formula  space group  system  theory  remark  result
ordered Zr0.5Ti0.5N  P4/mmm, No. 123  biaxial ε_∥ = -0.8%, (001) plane  PET-OMAD-S (machine-learned potential)  -  strain energy per atom 2.770 meV atom⁻¹; mean biaxial stress (tension positive) -5.314 GPa
La2GaAlO6  C2/m  -0.5% biaxial strain in the (001) plane  DFT (LDA)  -  strain energy per atom 0.821 meV atom⁻¹; mean biaxial stress (tension positive) -2.112 GPa
B11 TiCu  -  biaxial ε_∥ = +0.5%, (100) plane  EAM (force field)  -  strain energy per atom 0.079 meV atom⁻¹; mean biaxial stress (tension positive) 0.234 GPa
Co6 Ge6 Zr1  P6/mmm, No. 191  biaxial ε_∥ = +2%, (0001) plane  PET-MAD-S 1.6 (machine-learned potential)  -  strain energy per atom 10.12 meV atom⁻¹; mean biaxial stress (tension positive) 6.028 GPa
Cu1 Nb1 O3  R-3c, No. 167  biaxial ε_∥ = +1%, (0001) plane  SevenNet-l3i5+D3(BJ) (machine-learned potential)  -  strain energy per atom 1.905 meV atom⁻¹; mean biaxial stress (tension positive) 2.688 GPa
phenacite-type trigermanium tetranitride  -  under biaxial strain of +1.5% in the (0001) plane, other dimensions fixed  DFT-PBEsol  -  strain energy per atom 7.623 meV atom⁻¹; mean biaxial stress (tension positive) 6.387 GPa
ordered AlP0.2As0.8  R3m, No. 160  biaxial ε_∥ = +1%, (0001) plane  DFT-PBE  -  strain energy per atom 2.171 meV atom⁻¹; mean biaxial stress (tension positive) 1.530 GPa
ordered MgSe0.25Te0.75  P-4m2, No. 115  biaxial ε_∥ = +0.75%, (100) plane  DFT-PBEsol  -  strain energy per atom 0.627 meV atom⁻¹; mean biaxial stress (tension positive) 0.443 GPa
ordered Sn0.2Ge0.2Si0.6  R3m, No. 160  biaxial ε_∥ = -1%, (0001) plane  MACE-MPA-0 (machine-learned potential)  -  strain energy per atom 2.018 meV atom⁻¹; mean biaxial stress (tension positive) -1.367 GPa
O1 S3 Zn4  P3m1, No. 156  biaxial ε_∥ = +1%, (0001) plane  PBE+D3(BJ)  -  strain energy per atom 1.887 meV atom⁻¹; mean biaxial stress (tension positive) 1.449 GPa
Ba1 Se1 Te1  Fmmm, No. 69  biaxial ε_∥ = -0.5%, (010) plane  vdW-DF  -  strain energy per atom 0.419 meV atom⁻¹; mean biaxial stress (tension positive) -0.362 GPa
Ge13 Pb3  P3m1, No. 156  +2.25% shear deformation between [1-100] and [0001]  MACE-MPA-0 (machine-learned potential)  -  strain energy per atom 0.864 meV atom⁻¹; stress in shear 0.462 GPa
beta-NaFeO2-type magnesium silicon nitride  -  biaxial ε_∥ = -1.2%, (010) plane  PET-OMat-S (machine-learned potential)  -  strain energy per atom 2.589 meV atom⁻¹; mean biaxial stress (tension positive) -3.181 GPa
As2 In6 P3 Sb1  P3m1, No. 156  biaxial ε_∥ = -1%, (0001) plane  DFT-PBEsol  -  strain energy per atom 2.073 meV atom⁻¹; mean biaxial stress (tension positive) -1.206 GPa
Ga1 O3 Sc1  R-3, No. 148  -1.5% uniaxial deformation along [11-20]  DFT-PBEsol  -  strain energy per atom 1.658 meV atom⁻¹; σ_uniaxial (tensile > 0) -3.118 GPa
ilmenite CdTiO3  R-3  -1% biaxial strain in the (0001) plane  DFT-PBEsol  -  strain energy per atom 2.723 meV atom⁻¹; mean biaxial stress (tension positive) -3.412 GPa
ordered Sc0.25Al0.25Ga0.5N  R3m, No. 160  under biaxial strain of +1.6% in the (0001) plane, other dimensions fixed  vdW-DF  -  strain energy per atom 8.014 meV atom⁻¹; mean biaxial stress (tension positive) 7.484 GPa
Ni2GeSi  Pmn21  -1% biaxial strain in the (001) plane  DFT-PBEsol  doubtful  strain energy per atom 2.107 meV atom⁻¹
Al1 N6 Sc5  C2/m, No. 12  under biaxial strain of +1.6% in the (001) plane, other dimensions fixed  DFT-PBE  -  strain energy per atom 7.920 meV atom⁻¹; mean biaxial stress (tension positive) 7.243 GPa
wurtzite indium mononitride  P63mc, No. 186  under biaxial strain of -4.5% in the (10-10) plane, other dimensions fixed  GFN1-xTB (tight binding)  -  strain energy per atom 43.43 meV atom⁻¹; mean biaxial stress (tension positive) -9.822 GPa
3C-carborundum  F-43m, No. 216  biaxial ε_∥ = -0.5%, (001) plane  SCAN  -  strain energy per atom 0.900 meV atom⁻¹; mean biaxial stress (tension positive) -2.310 GPa
TiSiC2  P63mc  -0.8% uniaxial strain along [0001]  DFT-PBEsol  -  strain energy per atom 0.474 meV atom⁻¹; σ_uniaxial (tensile > 0) -1.333 GPa
ordered MoS1.25Se0.75  P3m1, No. 156  biaxial ε_∥ = +1.2%, (0001) plane  PET-OMat-S+D3(BJ) (machine-learned potential)  -  strain energy per atom 3.858 meV atom⁻¹; mean biaxial stress (tension positive) 2.792 GPa
ordered MoSe0.5S1.5  -  nanosheet, isotropic in-plane strain of +1.6%  CHGNet 0.3.0 (machine-learned potential)  -  strain energy per atom 7.179 meV atom⁻¹; mean in-plane 2D stress (positive = tensile) 2.272 N/m
In3Ga2P5  I-4m2  -2.4% uniaxial strain along [100]  GFN1-xTB (tight binding)  -  strain energy per atom 3.870 meV atom⁻¹; σ_uniaxial (tensile > 0) -2.100 GPa
As2 Ni1 V1  Pmn21, No. 31  uniaxial [100] strain of +1.6%, laterally clamped  CHGNet 0.3.0 (machine-learned potential)  doubtful: it relaxed to a cell whose proportions differ from the given one's by over 8%  strain energy per atom 0.619 meV atom⁻¹; σ_uniaxial (tensile > 0) 0.941 GPa
w-boron nitride  -  uniaxial [11-20] strain of +3%, laterally clamped  DFT-PBEsol  -  strain energy per atom 14.46 meV atom⁻¹; σ_uniaxial (tensile > 0) 25.93 GPa
λ-manganese(IV) oxide  -  biaxial ε_∥ = -0.75%, (001) plane  CHGNet 0.3.0+D3(BJ) (machine-learned potential)  -  strain energy per atom 0.440 meV atom⁻¹; mean biaxial stress (tension positive) -0.820 GPa
MgCr2O4  Fd-3m  -2.4% uniaxial strain along [111], other dimensions held  rigid-ion Morse (force field)  not the ground state  strain energy per atom 5.898 meV atom⁻¹; σ_uniaxial (tensile > 0) -7.525 GPa
beta-Si3N4  P63/m  +2% biaxial strain in the (10-10) plane, other dimensions held  PET-OMat-S+D3(BJ) (machine-learned potential)  -  strain energy per atom 14.45 meV atom⁻¹; mean biaxial stress (tension positive) 10.63 GPa
C1 N2 Ti3  P-3m1, No. 164  +4.5% shear deformation between [0001] and [11-20]  PET-OMAD-S (machine-learned potential)  -  strain energy per atom 12.04 meV atom⁻¹; stress in shear 9.063 GPa
SnC  P63mc  -2.4% uniaxial strain along [1-100]  DFT-PBE  -  strain energy per atom 6.754 meV atom⁻¹; σ_uniaxial (tensile > 0) -5.406 GPa